Calculated properties

the hcp Ti(0001) / Si-terminated fluorite CoSi2(111) junction, listed from the bottom up, matched at 12:7 surface cells, strained by up to 1.1%, each crystal's close-packed rows turned from the last one's by 11° by r2SCAN (remark: this method missed its lab check; an idealized interface) -> W_adh, CoSi2 on Ti 3.83 J m⁻²